| Crystal | Case | Method | Remark | ⁹¹Zr nuclear quadrupole coupling constant (NQCC) [MHz] | Quadrupole asymmetry parameter |
|---|---|---|---|---|---|
| monoclinic zirconia | iridium incorporated on the zirconium sublattice (Ir_Zr), charge -2, spin 1/2, about C1 symmetry, nucleus: Zr with 7 O at 2.05 to 2.22 Å, 3.58 Å from the atom with the most spin | HSE06 | not checked against measurements; this charge is never the stable one | -20.2 | 0.11 |